DFT results

compound & case & theory & remark & ¹⁷O quadrupolar coupling constant C_Q [MHz] \\
\hline
reduced-density amorphous InGaZnO$_{4}$ (ρ = 5.24 g cm⁻³) & O atom (bonded to 3 In and 1 Zn at 2.01 to 2.29 Å), melt-quench model no. 1, without defects & HSE06 on r²SCAN geometries & such values missed their lab check; a learned potential made the glass & 2.11 \\
amorphous In-Ga-Zn oxide (In:Ga:Zn = 5:1:3) & O atom (bonded to 1 In, 1 Ga and 1 Zn; 3.21 Å from the defect) at an O vacancy (charge 0; the missing O was bonded to 2 In, 1 Ga and 1 Zn; nearest metals Ga at 1.8 Å, In at 2.1 Å, In at 2.1 Å, Zn at 2.5 Å and Ga at 3.5 Å) & HSE06 on r²SCAN geometries & such values missed their lab check; a learned potential made the glass & 5.29 \\